DFT results

## Ca$_3$F$_8$Pb (P4/mmm, No. 123)
PET-MAD-S 1.6 (machine-learned potential) results
shear modulus (Hill average): 37.02 GPa
Young's modulus (Hill average): 96.41 GPa
elastic constant C11: 123.8 GPa
elastic constant C12: 63.68 GPa
elastic constant C13: 50.16 GPa
elastic constant C33: 155.7 GPa